First-principles data

Compound, Case, Theory, Remark, Result
a free-standing (101) film of 3 cation layers cut from tetragonal (P42/nmc) HfO2, "indexed on a 3.6 × 3.6 × 5.2 Å cell, with 4 × (O replaced by 2 F) on each face per 45 Å² cell", HSE06 on r2SCAN+rVV10 geometries, this method missed its lab check; it may have no barrier to the lower form; only metastable; the k-mesh can miss a band edge, average bulk-referenced IP of the two surfaces 11.48 eV
"m-ZrO2 (010) slab in vacuum (P21/c, 2 cation layers)", no adsorbates, r2SCAN+rVV10, the same calculation in HSE06 missed its lab check; it may have no barrier to the lower form; only metastable; the k-mesh can miss a band edge, ionization energy from the bulk VBM at the surface with the higher vacuum level 7.58 eV; bulk-based ionization potential (IP) of the surface with lower E_vac 7.54 eV